DFT results

MACE-MPA-0 (machine-learned potential) run on MoGeSi (space group Cmmm) finished: volume = 14.6 Å³/atom